First-principles data

When the reaction WF6 → WF5* + F* (dissociative adsorption) on bare TiN(100) facet (1.16 nm² supercell) is calculated with r²SCAN+rVV10 (remark: its electronic state is in doubt), the Bader charge of the reacting Ti atom at the transition state is 1.90 e, the Bader charge of the reacting N atom at the transition state is -1.76 e, the Bader charge of the reacting W atom at the transition state is 2.53 e and the Bader charge of the reacting F atom at the transition state is -0.73 e.